DFT results

monoclinic (P21/c) Hf0.5Zr0.5O2 where Y and Ti occupy 12.5% and 6.25% of the cation sites and compensating vacancies occupy 3.12% of the O sites, stress-free, one quasi-random Hf13Zr13Y4Ti2O62 cell by DFT (LDA) -> εr^S (static, mean) 18.8, lowest principal static dielectric constant at constant strain 15.4, intermediate principal value of the clamped static dielectric tensor 19.5, largest principal static dielectric constant at fixed strain 21.4
gas-phase abstraction Ru(cymene)(tmm) + OH → Ru(cyclo[C(C(CH3)2)CHCHC(CH3)CHCH])(tmm) + H2O, cymene: p-cymene, tmm: trimethylenemethane by transition-state theory with Eckart tunneling on r2SCAN-D4//ωB97X-D3(BJ) (remark: not checked against measurements; overstated, as the saddle lies below the reactants) -> log10 of the high-pressure-limit rate constant (cm³ molecule⁻¹ s⁻¹) at 100 °C -9.3, log10 of the high-pressure-limit rate constant (cm³ molecule⁻¹ s⁻¹) at 200 °C -9.2, log10 of the high-pressure-limit rate constant (cm³ molecule⁻¹ s⁻¹) at 300 °C -9.2, log10 of the high-pressure-limit rate constant (cm³ molecule⁻¹ s⁻¹) at 400 °C -9.2
CaF2-type CoSi2, sulfur incorporated on the silicon sublattice (SSi) by DFT-PBEsol (remark: not checked against measurements) -> one third of the trace of the isotropic elastic dipole tensor, Tr(P)/3 (positive if the defect expands the lattice) -0.1 eV
Si(110) surface with all other sites capped by H, cell's unreacted Si-H bonds (9, held in place) around the step Si2H6(g) → Si2H5* + H* (at two bonded surface atoms (bare Ge and bare Ge)), 1.3 nm² cell by PBEsol Born charges (remark: not checked against measurements; the product may have lower forms; rough, from few k-points) -> total IR intensity of their stretching modes after the reaction step (electric field normal to the surface) 53 km/mol
an isolated pair of neutral Li and As atoms, lowest electronic state found, head-on collision, by centre-of-mass energy by scalar-relativistic CCSD(T) (remark: not checked against measurements) -> distance of closest approach at 1 eV 1.698 angstrom, distance of closest approach at 3 eV 1.531 angstrom, distance of closest approach at 10 eV 1.207 angstrom, distance of closest approach at 30 eV 0.915 angstrom, distance of closest approach at 100 eV 0.659 angstrom, distance of closest approach at 300 eV 0.4582 angstrom
third transition state in the aqueous cleavage of the Si-H bond of SiH2F-H by water, 3 further explicit waters, in pure water, associative path; at this point: Si-H breaks and H transfer by ωB97M-V/SMD//B3LYP-D4 -> Si-H WBO (bond to leaving group) 0.41, IAO atomic charge at the Si centre 1.28 e, IAO charge on the leaving H -0.27 e
N2_ad → 2 N_ad step on the Si-terminated PtSi(011) slab (bulk cell with b < a < c) by harmonic transition-state theory on rev-vdW-DF2 (remark: this method missed its lab check on barriers; the surface itself rearranges; a structure isn't fully relaxed; a lower minimum than the products' lies just after the saddle; a much lower path may exist) -> common logarithm of the rate constant of the back reaction in s⁻¹ per site, at 300 °C and unit coverages -1.6
C2H5SH* on clean AlN(10-10), coverage 1.08 per nm², reacted: split into C2H5S (on Al) and H (on N), 1 S-H bond opened by r2SCAN+rVV10 (remark: not checked against measurements; other products may be lower) -> reaction energy for chemisorption from the gas, with reaction at the surface (negative = exothermic) -3.11 eV
β-Si3N4(0001) with 6.0 NH2 and 6.0 NH per nm², etch step (*N)2(*NH)Si(NH2) + HF(g) + NH3(g) → (*N)2(*NH)SiF + NH3(g) + NH3(g) (HF replacing NH2, with NH3 as the proton's relay), 1.50 nm² cell by RPBE//r2SCAN+rVV10 (remark: not checked against measurements) -> co-adsorption energy of both molecules before reaction (negative if bound) -0.66 eV, ΔE (separated reactants → separated products) -1.14 eV
clean Si(001)-2×1, reaction Te (adatom) + Si (top layer) → Te (top layer) + Si (adatom) (an adatom's exchange into the top layer), 2.36 nm² cell by r2SCAN+rVV10 (remark: not checked against measurements) -> reaction energy 0.84 eV
non-crystalline In–Ga–Zn oxide with [In]:[Ga]:[Zn] = 5:1:3, Ga atom (bonded to 4 O; 2.36 Å from the defect) at interstitial H (charge -1; as a hydroxyl; nearest metals Ga at 2.4 Å, Ga at 2.5 Å, In at 2.6 Å, Zn at 3.0 Å and In at 3.1 Å) by DFT (r2SCAN) (remark: such values missed their lab check; a learned potential made the glass; it may ionize in a larger cell; metals trap two of the electrons, and in HSE06 such forms are almost never as stable as charge +1; includes a lasting rearrangement of the glass) -> gallium-71 quadrupolar coupling C_Q 19.1 MHz, EFG asymmetry parameter η 0.82
H2O/Pd(111), clean surface, coverage 0.95 per nm², intact by RPBE (remark: the same calculation in r2SCAN+rVV10 missed its lab check) -> adsorbate binding energy Eb (more negative = stronger binding) -0.07 eV
gaseous c-C4F7, name: heptafluorocyclobutyl radical by PBE0-D3(BJ)//ωB97X-D3(BJ) (remark: not checked against measurements) -> vertical ionization energy 10.79 eV, electron affinity at the fixed neutral geometry 2.14 eV, anion vertical electron detachment energy (VEDE) 3.78 eV
Pt(111) surface with a cyclopentadienyl adlayer, 1.69 nm² cell by rev-vdW-DF2 (remark: not checked against measurements) -> ΔEf per adsorbate at 0.6 nm^-2 vs. CH4(g) and H2(g), mean 3.87 eV, ΔEf per adsorbate at 1.2 nm^-2 vs. CH4(g) and H2(g), mean 3.98 eV, ΔEf per adsorbate at 1.8 nm^-2 vs. CH4(g) and H2(g), mean 4.10 eV, ΔEf per adsorbate at 2.4 nm^-2 vs. CH4(g) and H2(g), mean 4.22 eV, ΔEf per adsorbate at 3.0 nm^-2 vs. CH4(g) and H2(g), mean 4.57 eV, ΔEf per adsorbate at 4.1 nm^-2 vs. CH4(g) and H2(g), mean 5.11 eV
Si at the Ir(111)/TiN(111) coincidence interface with N-terminated TiN, one solute atom per 1.02 nm², matched at 16:13 surface cells, rotated by 13.9°, TiN strained by 0.8% and 0.8% by DFT (r2SCAN) (remark: not checked against measurements; an idealized interface, with no sites tried inside the TiN) -> E_seg,FS (solute, bulk Ir substitutional site to Ir fracture surface, negative if bound) -1.34 eV
the aqueous equilibrium [SiF2(OH)2] + HF ⇌ [SiF3(OH)(H2O)] by LC-ωPBE-D3(BJ)/SMD//B3LYP-D4 with no outer waters (remark: not checked against measurements, and ωB97M-V/SMD's mean absolute error on binding constants is 8.1 log units) -> decimal logarithm of the equilibrium constant K at 25 °C 0.5
gaseous W(O)H2, name: dihydridooxotungsten by ωB97X-D3(BJ) -> ZPE correction 0.404 eV
gaseous AgH⁺, doublet, cation of: silver monohydride by ωB97X-D3(BJ) -> d(Ag–H) 1.696 angstrom
reaction NH* + O* → OH* + N* on Si-terminated MnP-type RhSi(011) (axes b < a < c) by RPBE//rev-vdW-DF2 (remark: not checked against measurements) -> ΔE_rxn (species adsorbed separately) -0.60 eV
the gas-phase dissociative ionization e⁻ + AlCl2(NEt2) → AlCl(NEt2) + Cl⁺ + 2 e⁻ by r2SCAN-D4//ωB97X-D3(BJ) (remark: not checked against measurements) -> 0 K thermochemical limit for the reaction 18.02 eV
solid Ru(C12H12) (C12H12 has SMILES c1c[cH-]c(CCc2ccc[cH-]2)c1), molecular crystal, space group Pbca, 8 formula units per primitive cell, hypothetical packing copied from the Fe analogue by r2SCAN+rVV10//rev-vdW-DF2 (remark: the same calculation in rev-vdW-DF2 missed its lab check on differences between like compounds) -> ΔE_sub (static, no vibrations) 98.2 kJ mol⁻¹, heat of sublimation at 298 K (approximated as static energy − 2RT) 93.3 kJ mol⁻¹
the reaction cyclo[C(CH2CH3)CH2CH2CH2CH]* → cyclo[C(CH2CH3)CH2CH2CHCH]* + H* on Ru(10-11) by harmonic transition-state theory on rev-vdW-DF2 (remark: this method missed its lab check on barriers) -> log10(kf/s⁻¹) at 200 °C 11.7, log10(kf/s⁻¹) at 300 °C 11.9, log10(kf/s⁻¹) at 400 °C 12.1, common logarithm of the rate constant of the back reaction in s⁻¹ per site, at 300 °C and unit coverages 5.0, base-10 logarithm of the reactive sticking coefficient at 300 °C 0.0
single gas-phase pair of neutral Ar and Ba atoms, lowest electronic state found, relative to the separate atoms by scalar-relativistic MP2 (remark: not checked against measurements) -> interatomic potential energy U(r) at r = 1.5 Å 34.78 eV, interatomic potential energy U(r) at r = 1.6 Å 25.11 eV, interatomic potential energy U(r) at r = 1.8 Å 13.21 eV, interatomic potential energy U(r) at r = 2 Å 6.897 eV, interatomic potential energy U(r) at r = 2.2 Å 3.549 eV, interatomic potential energy U(r) at r = 2.4 Å 1.819 eV
anatase TiO2 with 5 Sn for Ti in 8 formula units, one quasi-random cell, stress-free by DFT (LDA) (remark: the same calculation in r2SCAN+rVV10 missed its lab check; these methods wrongly put other TiO2 phases below rutile) -> energy with the rutile phase taken as zero 125.6 meV per formula unit
fluorine interstitial impurity at the (110) twin interface in MnP-type NiSi, one solute atom per 0.68 nm² by RPBE (remark: not checked against measurements; the fracture surfaces are metastable) -> Rice-Wang ΔW_sep per solute, most favorable free-surface site on either side of the fracture (< 0 embrittling) -3.96 eV
MeSO3H adsorbed on TiN(111), with a full layer of O in the places of the next N, coverage 1.08 per nm², intact by r2SCAN+rVV10 (remark: an idealized termination; at best metastable, as a reacted form is lower in r2SCAN+rVV10; a bond of the surface opens) -> shortest interfacial O-Ti bond, adsorbate O to substrate Ti 1.98 angstrom, shortest H-bond length, O-H···O, measured from the adsorbate's H to the acceptor O 1.60 angstrom, largest Δd(S-O) on adsorption -0.069 angstrom, largest Δd(O-H) on adsorption 0.052 angstrom, largest Δd(S-C) on adsorption -0.014 angstrom
adsorbed H atom on (CH3)3CN-precovered Mo(110), (CH3)3CN precoverage 2.9 × 10¹⁴ cm⁻², 1.75 nm² cell by optB88-vdW//rev-vdW-DF2 (remark: the same calculation in rev-vdW-DF2 missed its lab check on clean surfaces; the clean surface's cell may differ in width) -> E_ads − E_ads(clean surface), positive if weaker -0.06 eV
wurtzite AlN co-doped with Mg (4.17% of cation sites) and Si (4.17% of cation sites), stress-free, one quasi-random Al44Mg2Si2N48 cell, uniform polarization reversal through the layered hexagonal structure by r2SCAN+rVV10 (remark: not checked against measurements) -> energy barrier for polarization reversal 231.6 meV per formula unit, relative energy of the reversed state (initial state = 0, dopants not redistributed) 0.9 meV per formula unit, half of the polarisation reversal 2P_s along the c-axis 135.0 μC/cm2
glassy InGaZnO4, O atom (bonded to 1 In, 1 Ga and 2 Zn; 3.18 Å from the defect) at an O vacancy (charge +2; the missing O was bonded to 2 In and 2 Ga; nearest metals Ga at 2.2 Å, In at 2.3 Å, Ga at 2.3 Å, In at 2.7 Å and Zn at 3.0 Å) by HSE06 on r2SCAN geometries (remark: such values missed their lab check; a learned potential made the glass; includes a lasting rearrangement of the glass) -> ¹⁷O NMR quadrupolar coupling parameter C_Q 3.19 MHz
amorphous TiO2 with 4.1×10¹⁴ OH/cm², reaction C6H6N* + H* → aniline at a full inhibitor layer of aniline (bound by aniline + OH* → C6H6N* + H2O; 2.7 per nm²), 1.46 nm² cell by HSE06-D3(BJ)//r2SCAN+rVV10 (remark: r2SCAN+rVV10 missed its lab check on layers' densities and losses; one patch of a glass that a learned potential made) -> energy barrier 0.60 eV, energy change of reaction, with the products still adsorbed -0.29 eV, reaction energy with products at infinite separation 1.33 eV, energy required to desorb the gaseous product 1.62 eV
asymmetric 44.4° grain boundary (1 -11 5)/(-1 -1 1) (Σ21) in fluorite NiSi2 by DFT-PBEsol (remark: not checked against measurements) -> grain boundary energy (γgb) 1.05 J m⁻²
Mo native oxide, modeled as a-MoO3 with 4.1 OH/nm², reaction O-H* + Ru(tmm)(CO)3 → O-Ru(CO)3(tmm·H)* (Ru(tmm)(CO)3 = tricarbonyl(trimethylenemethane)ruthenium) at a full inhibitor layer of (dimethylamino)trimethylsilane (bound by SiMe3(NMe2) + H* → SiC3H9* + C2H7N; 2.7 per nm²), 1.46 nm² cell by HSE06-D3(BJ)//r2SCAN+rVV10 (remark: not checked against measurements; a surface atom is drawn up, over an unknown barrier; one patch of a glass that a learned potential made) -> ΔE_rxn (separated reactants → adsorbed products) 0.10 eV